{"formula": "Cu2 Pt1 Zn4", "sg": "I4/mmm", "xc": "r2SCAN", "ΔH_f [eV atom⁻¹]": -0.22}
{"formula": "MnCuAu6", "sg": "C2/m", "xc": "r2SCAN", "ΔH_f [eV atom⁻¹]": -0.12}